Formula	Symmetry	Case	Functional	Atomic volume [Å3/atom]
Cs2Ag2BrCl5	I4mm	no spin	HSEsol	27